With GGA-PBEsol, we obtain for tetragonal Sn3Ni2Co2Zr3 (I-4m2) a volumetric mass density of 8.35 g/cm³, a ΔE vs. competing phases of 41 meV/atom and a density of states at the Fermi energy of 0.13 per eV per atom.

With r2SCAN meta-GGA, we obtain for CuFeCr4S8 (F-43m) a volumetric mass density of 3.99 g/cm³, a ΔE vs. competing phases of -20 meV/atom and a cohesive energy of 4.24 eV per atom.

With r²SCAN+U, we obtain for orthorhombic CrSr3F8 (Pmmm) a volumetric mass density of 4.30 g/cm³ and a ΔE vs. competing phases of 93 meV/atom.

With r2SCAN meta-GGA, we obtain for monoclinic MoBaS3 (C2/m) a net spin moment of 0.0 Bohr magnetons per atom.

Calculations on trigonal ReSc2 (P-3m1) with r2SCAN meta-GGA yield an atomic volume of 21 A^3/atom.

Calculations on monoclinic Nb3Li2O3 (Cm) with r2SCAN meta-GGA yield a volumetric mass density of 6.20 g/cm³, a ΔE vs. competing phases of 52 meV/atom, a cohesive energy of 5.81 eV per atom and a density of states at the Fermi energy of 0.27 per eV per atom.

Calculations on monoclinic GeW2O7 (C2) with r²SCAN+U+rVV10 yield a formation energy from the elements of -2.0 eV per atom.

Calculations on trigonal Be2MnSb (P3m1) with r²SCAN+rVV10 yield a net spin moment of 0.0 Bohr magnetons per atom.